First-principles data

Within DFT (r2SCAN), a (10-12) slab of Ru2SrO6 [P63/mcm] (top layer 2 O, then Ru) is found to have an average surface energy of the two slab faces of 0.88 J/m^2, an occupied surface-state level above the bulk VBM of 0.53 eV and an average of the principal surface stresses (mean of both faces, tension positive) of 0.5 N/m.